Calculations on L12 Pt$_3$Ge (space group Pm$\bar{3}$m) with r2SCAN (remark: without LO-TO splitting) yield a highest-frequency Γ mode without LO–TO splitting of 178 cm-1.

Calculations on TaVIr$_2$O$_8$ (space group Immm) (biaxially strained by -0.5% in the (001) plane) with r2SCAN (remark: without LO-TO splitting) yield a highest-frequency Γ mode without LO–TO splitting of 839 cm-1.

With r2SCAN+rVV10, we obtain for Sn$_2$Ge$_2$S$_2$TeSe (space group Pm) (remark: without LO-TO splitting) a highest-frequency Γ mode without LO–TO splitting of 271 cm-1.

With PBEsol, we obtain for Au3AgZn2 (space group P4/mmm) (remark: without LO-TO splitting) a highest-frequency Γ mode without LO–TO splitting of 176 cm-1.

With HISS, we obtain for PdIn$_3$Zn$_4$ (space group P4/mmm) (remark: without LO-TO splitting) a highest-frequency Γ mode without LO–TO splitting of 174 cm-1.

Calculations on VB (space group Pnma) with SevenNet-0 (machine-learned potential) (remark: without LO-TO splitting) yield a highest-frequency Γ mode without LO–TO splitting of 763 cm-1.

With r2SCAN, we obtain for InSbF6 (space group C2/m) (+0.75% shear strain between [100] and [010]) (remark: without LO-TO splitting) a highest-frequency Γ mode without LO–TO splitting of 552 cm-1.

With r2SCAN, we obtain for Cu$_2$InGaSe$_4$ (space group I$\bar{4}$) (remark: without LO-TO splitting) a highest-frequency Γ mode without LO–TO splitting of 309 cm-1.